DFT results

The (010) surface plane of orthorhombic HfTi2VO8 (Immm) (slab thickness = 9.8 Å) was studied in HISS (remark: doubtful: it includes the strain energy of another functional's geometry), where its surface energy equals 0.86 J/m2.
Within r²SCAN+D3(BJ)-ATM, Ge_Sb in orthorhombic Na4Ag2PSb (Amm2) (1/4 substitution) is found to have a net spin moment of the cell of 1 μB and a largest spin moment on one atom of 0.248 μB.
Within HSE06, rhombohedral Ta3V3Nb (R-3) (remark: doubtful: it relaxed to a cell whose proportions differ from the given one's by over 8%) is found to have a computed band gap of 0.00 eV.
Within HSE06+D3(BJ), a freestanding sheet of trigonal arsenic (As) (P-3m1) (4 ML) is found to have an ionization energy of 4.82 eV.
Within PBEsol, rhombohedral Ir3Co (R-3m) is found to have a volume of 13.3 Å³/atom.
The (100) surface of RbK2I3 (Immm) (10.0 Å film) was studied in PBEsol, where its ionization energy equals 5.38 eV.
Bi_Si in wurtzite-stannite Cu2CdSiSe4 (1/4 substitution) was studied in r²SCAN+SOC (remark: doubtful: it includes the strain energy of another functional's geometry), where its substitution energy equals 1.81 eV.
The (110) surface of Y3Au2Ga (P4/mmm) (5.0 Å film) was studied in r2SCAN, where its surface energy equals 1.11 J/m2.
Within PBEsol, tetragonal Ca2ScPd3 (P4/mmm) is found to have a volume of 19.7 Å³/atom.
A freestanding sheet of monoclinic MgV2Cl6 (C2/m) (1-layer slab) was studied in r2SCAN (remark: not the ground state), where its ionization energy equals 5.33 eV.
Neutral Vac_S in orthorhombic SnSCNF (Pnma) (40-atom supercell, elemental reference states) was studied in LDA, where its defect formation energy equals 1.62 eV.
B11 TiAu (P4/nmm) was studied in HSE12, where its density of states within about 0.4 eV of the Fermi level equals 0.340 states/eV per atom.
trigonal ZnBi2O6 (P-31m) was studied in MACE-MPA-0 (machine-learned potential), where its lowest optical phonon at the zone centre (negative if imaginary) equals 44.93 cm⁻¹.
The (11-20) surface of RbCaCl3 (R3c) (3.8 Å film) was studied in PBEsol, where its ionization energy equals 6.72 eV.
Within HSE06, a neutral Au vacancy in InAuAs2 (C2/m) (36-atom cell) is found to have a density of states within about 0.4 eV of the Fermi level of 0.232 states/eV per atom.
Pt6CuNi3Al6 (I4mm) was studied in PBEsol, where its density of states within about 0.4 eV of the Fermi level equals 0.464 states/eV per atom and its energy of mixing from Pt3Cu2Al3 and Pt3Ni2Al3 in the P4mm structure equals -15.23 meV/atom.